Crystal; Case; Theory; Remark; PE vs. resting slab + distant projectile [eV]
Br-passivated 2×1 Si(100) surface with each dimer atom capped by a single Br; one impact of a neutral 50 eV Ar atom, incident at 75° from the normal, on a line that passes 1.68 Å from Br 2.1 Å above the top and 0.29 Å from Br 2.1 Å above the top, slab at 0 K, at the moment of the greatest force on the projectile; r²SCAN+rVV10 on r²SCAN geometries; "not checked against measurements; one trajectory, not a mean"; 4.56
clean W(100); one impact of a neutral 8 eV He atom, incident along the normal, on a line that passes 1.41 Å from W at the top and 1.74 Å from W at the top, slab at 0 K, at the moment of the greatest force on the projectile; RPBE on r²SCAN geometries; "not checked against measurements; one trajectory, not a mean"; 7.24
C(0001) (graphite); one impact of a neutral 14 eV Ar atom, configuration of maximum force on the projectile, approach at 45° from perpendicular, extrapolated incoming path passing two first-layer C atoms at 1.90 and 1.47 Å, target temperature 0 K; r²SCAN; "not checked against measurements; one trajectory, not a mean"; 5.20
clean Pt(111); one impact of a neutral 6.8 eV Xe atom, configuration of maximum force on the projectile, approach at 45° from perpendicular, extrapolated incoming path passing two first-layer Pt atoms at 1.30 and 0.93 Å, target temperature 0 K; r²SCAN; "not checked against measurements; one trajectory, not a mean"; 2.87
pristine monoclinic HfO2(-111); one impact of a neutral 35 eV Ar atom, incident along the normal, aimed at a point 0.1 Å from the highest atom, which is O, on a line that passes 0.10 Å from O at the top and 1.82 Å from Hf 0.9 Å below the top, slab at 0 K, at the moment of the greatest force on the projectile; PBEsol on r²SCAN geometries; "not checked against measurements; one trajectory, not a mean"; 14.09
clean Cu(111); one impact of a neutral 25 eV Ar atom, incident along the normal, on a line that passes 0.71 Å from Cu at the top and 1.90 Å from Cu at the top, slab at 0 K, at the moment of the greatest force on the projectile; r²SCAN; "not checked against measurements; one trajectory, not a mean"; 13.87